Calculated properties

* Ba₆IrAg [P-31c]: r²SCAN Ba–Ir nearest-neighbor distance 3.06 Å, Ba–Ag nearest-neighbor distance 3.40 Å
* AuInSn [P-1]: r²SCAN Au–Sn nearest-neighbor distance 2.80 Å, Au–In nearest-neighbor distance 2.86 Å
* LaHf₂N₃ [P-3m1]: r²SCAN Hf–N nearest-neighbor distance 2.18 Å, La–N nearest-neighbor distance 2.67 Å
* FeAlBr₆ [Cm]: r²SCAN+U+rVV10 Al–Br nearest-neighbor distance 2.24 Å, Fe–Br nearest-neighbor distance 2.27 Å
* Sc₂PtB₆ [Pbam]: r²SCAN closest B–B contact distance 1.70 Å, Pt–B nearest-neighbor distance 2.30 Å, Sc–B nearest-neighbor distance 2.49 Å
* Sc2V3Si4 [P21/c]: r²SCAN closest Si–Si contact distance 2.39 Å, V–Si nearest-neighbor distance 2.41 Å, Sc–Si nearest-neighbor distance 2.67 Å
* C9H8N12O8 [P-1]: r²SCAN+rVV10 H–N nearest-neighbor distance 1.01 Å, C–H nearest-neighbor distance 1.08 Å, O–N nearest-neighbor distance 1.21 Å, C–N nearest-neighbor distance 1.29 Å, closest N–N contact distance 1.32 Å, closest C–C contact distance 1.38 Å
* Au4In3Sn [I4/mmm]: r²SCAN Au–In nearest-neighbor distance 2.83 Å, Au–Sn nearest-neighbor distance 2.83 Å
* Zr₃Mn₂Al₆ [Pmmn]: r²SCAN Mn–Al nearest-neighbor distance 2.56 Å, closest Al–Al contact distance 2.62 Å, Zr–Al nearest-neighbor distance 2.84 Å
* Li₂CuAl₂ [R-3m]: r²SCAN closest Li–Li contact distance 2.52 Å, Cu–Al nearest-neighbor distance 2.54 Å
* TlBrF [Pm]: r²SCAN+rVV10 Tl–F nearest-neighbor distance 2.13 Å, Tl–Br nearest-neighbor distance 2.60 Å
* Sr₂Zn [I4/mmm]: r²SCAN Sr–Zn nearest-neighbor distance 3.36 Å
* La₅AgAu₄ [P4/mmm]: r²SCAN La–Au nearest-neighbor distance 3.23 Å, La–Ag nearest-neighbor distance 3.32 Å
* Ag₂SbS₃ [Immm]: r²SCAN Ag–S nearest-neighbor distance 2.65 Å, Sb–S nearest-neighbor distance 2.65 Å
* GdIrSi3 [I4mm]: r²SCAN Ir–Si nearest-neighbor distance 2.33 Å, Gd–Si nearest-neighbor distance 3.07 Å
* Mg₃RuGa₂ [Immm]: r²SCAN Ru–Ga nearest-neighbor distance 2.52 Å, Mg–Ru nearest-neighbor distance 2.73 Å, Mg–Ga nearest-neighbor distance 2.78 Å